| formula | symmetry | case | method | result |
|---|---|---|---|---|
| Y6NiCu5Si6 | P-62m | - | PBEsol | ρ 5.55 g/cc; DOS at the Fermi level 0.23 per eV per atom |
| Sc2Ir5GaSi2 | P4/mbm | element: Sc | a learned potential, harmonic, on a structure that the potential relaxed and DFT didn't | lowest zone-center optical phonon frequency (MLIP, imaginary shown as negative) 83 cm⁻¹; highest Γ-point phonon frequency without LO-TO splitting (machine-learning potential) 478 cm⁻¹; phonon ω_min over cell-doubling q (ML potential, < 0 if imaginary) 22 cm⁻¹; largest imaginary phonon frequency from a machine-learning potential (given as negative, 0 if none) 0 cm⁻¹; maximum phonon frequency (machine-learning potential) 526 cm⁻¹; ⟨ω_ph⟩ (ML potential) 200 cm⁻¹ |
| Pb₂OF₂ | #137 | - | HSE06 | calculated bandgap 3.8 eV |
| SrSi(PO₄)₂ | #12 | - | r2SCAN | calculated smallest direct gap 6.45 eV |